Sn-119 Mossbauer data on tetragonal Y2MgSn9 (No. 123) was studied in r2SCAN, where its average isomer shift relative to CaSnO3 or SnO2 equals 2.57 mm/s. rhombohedral MgInGaO4 (No. 160) was studied in r2SCAN, where its size of the In NMR quadrupolar coupling CQ equals 157 MHz, its highest-frequency In NQR line equals 26.2 MHz, its Vzz(Ga) equals -7.15 ×10²¹ V/m², its EFG asymmetry parameter η at the Ga site equals 0.00, its size of the Ga NMR quadrupolar coupling CQ equals 29.6 MHz and its highest-frequency Ga NQR line equals 14.8 MHz. Within r2SCAN, tetragonal Mg5CuGa4 (No. 123) is found to have an orbital-resolved DOS at EF for Cu 3d (eV⁻¹ per Cu atom) of 0.061, an orbital-resolved DOS at EF for Ga 4s (eV⁻¹ per Ga atom) of 0.096 and an orbital-resolved DOS at EF for Ga 4p (eV⁻¹ per Ga atom) of 0.44. Within r2SCAN, rhombohedral BaMg12Au6 (No. 166) (remark: metallic, and in good metals electrons carry most of the heat) is found to have a Pugh's ratio B/G of 2.45, a speed of longitudinal sound waves of 3.35 km/s, a shear sound velocity of 1.72 km/s, a mean sound speed of 1.93 km/s, a ΘD of 204 K and a minimal lattice thermal conductivity (k_min) of 0.48 W/(m K).